DFT results

| crystal | system | method | remark | result |
|---|---|---|---|---|
| SiHCl2 adsorbed on a Co/Si-terminated CoSi(100) slab already carrying 3.2 Me-amd per nm² | 1.56 nm² cell, Me-amd: N,N'-dimethylacetamidinate | optB88-vdW//rev-vdW-DF2 | the same calculation in rev-vdW-DF2 missed its lab check on clean surfaces; the layer has a lower arrangement that the search missed | formation energy referenced to gas-phase HCl, SiH4 and H2 -2.29 eV |
| CCCC(CF2)O adsorbed on Al/Cu-terminated θ-CuAl2(101) | - | rev-vdW-DF2 | this method missed its lab check; the surface itself rearranges | formation energy with CH4(g), H2O(g), HF(g) and H2(g) as reference species 9.29 eV |
| Ni(cyclo[C(CHCH3)CHCHCHCH])(EtCp) adsorbed on Al-terminated NiAl(100) | - | rev-vdW-DF2 | this method missed its lab check; a bond is so stretched that an adsorbate may be little more than its pieces | formation energy w.r.t. Ni(s) + CH4(g) + H2(g) 10.19 eV |
| H interstitial at the SiO2/Si0.5Ge0.5(001) interface (Si0.5Ge0.5 strained to Si) | 4.0 Å into the Si0.5Ge0.5 from interface 2, bonded to 2 Si at charge +1, bonded to 1 Si at charge -1, Fermi level at the VBM of Si0.5Ge0.5, against H2 molecules | r2SCAN meta-GGA | one site in one model; its depth differs with its charge; not checked against measurements | ΔEf, charge state +1 1.23 eV |
| N adatom on Mo(110) precovered with 10.7 CO per nm² | A = 1.12 nm² | optB88-vdW//rev-vdW-DF2 | the same calculation in rev-vdW-DF2 missed its lab check on clean surfaces | formation energy relative to NH3(g) and H2(g) -0.03 eV; ΔE_ads relative to the clean surface (positive = weaker adsorption) 0.98 eV |
| CHC(C)NH adsorbate on the Co/Si-terminated CoSi2(110) facet | - | RPBE//rev-vdW-DF2 | the same calculation in rev-vdW-DF2 missed its lab check | formation energy referenced to gas-phase CH4, NH3 and H2 5.09 eV |
| OCCH2CO adsorbed on the Ir(100) surface | - | RPBE//rev-vdW-DF2 | the same calculation in rev-vdW-DF2 missed its lab check | formation energy referenced to gas-phase H2O, CH4 and H2 4.65 eV |
| single H atom on CoAl(110) (Al/Co termination) with 6.6 preadsorbed CO per nm² | A = 0.91 nm² | RPBE//rev-vdW-DF2 | the same calculation in rev-vdW-DF2 missed its lab check on clean surfaces | E_f [reference species: H2(g)] -0.18 eV; ΔE_ads relative to the clean surface (positive = weaker adsorption) 0.42 eV |
| O vacancy near the interface of HfO2/SiO2 on Si(110) | 1.2 Å into the amorphous SiO2 from interface 1, the upper (110) face of Si against SiO2, at a site bonded to 2 Si, Fermi level at the VBM of Si, against O2 molecules | HSE06 hybrid DFT | one site in one model; a charge may be bound only by the small cell; not checked against measurements | ΔEf, charge state -2 8.45 eV |
| SiH2SiH2 adsorbed on Ni-terminated δ-Ni2Si(100) (axes b < a < c) precovered with 2.9 PF3 per nm² | 1.05 nm² cell | rev-vdW-DF2 | this method missed its lab check on clean surfaces; the layer rearranges into a higher form than its reference, and a lower one may exist | formation energy relative to SiH4(g) and H2(g) -2.24 eV; ΔE_ads relative to the clean surface (positive = weaker adsorption) 0.27 eV |
| CCHCC adsorbate on the Al/Ru-terminated RuAl(110) facet | - | rev-vdW-DF2 | this method missed its lab check | formation energy relative to CH4(g) and H2(g) 5.26 eV |
| near-interface indium vacancy at the Al2O3/In0.5Ga0.5As(001) interface with cation termination | 6.4 Å into the In0.5Ga0.5As from interface 2, the lower cation-terminated (001) face of In0.5Ga0.5As against Al2O3, at a site bonded to 4 As, Fermi level at the VBM of In0.5Ga0.5As, against tetragonal In | HSE06 hybrid DFT | one site in one model; a hybrid's energy for a metal is a doubtful reference; not checked against measurements | ΔEf, charge state -1 3.88 eV; ΔEf, charge state -2 4.24 eV; ΔEf, charge state -3 4.95 eV |